DFT results

| compound | space group | functional | E_form [eV per atom] |
|---|---|---|---|
| In4SeS4 | I4/m | DFT (PBEsol) | -0.50 |
| Ba2Sr4PbFe4O10Cl6 | P4/mmm | r2SCAN+U | -2.40 |
| PbZn2Pt2O8 | Pnnm | r2SCAN meta-GGA | -1.01 |
| HfSnTe3 | Fddd | r2SCAN meta-GGA | -0.66 |